gas-phase reaction AsH2(NMe2) → AsH + HNMe2 by PBE0-D3(BJ) (remark: not checked against measurements) → reaction enthalpy at 298 K 126.3 kJ/mol, entropy of reaction at 298 K and 1 bar 147 J/(mol K)
hydroxylated bixbyite In2O3(111) surface with a bridging OH density of 3.4 nm⁻², reaction O-H* + O-GaMe2* → (O)2GaMe* + CH4 (later ligand exchange; following O-H* + GaMe3 → O-GaMe2* + CH4; the grafted Ga is bonded to one O and one OH of the surface), surface cell area 1.78 nm² by RPBE//r2SCAN+rVV10 (remark: not checked against measurements; may be largely strain) → reaction energy to the separated products 0.47 eV, energy change of reaction up to the adsorbed products 0.56 eV, ΔE_des of the gaseous product -0.09 eV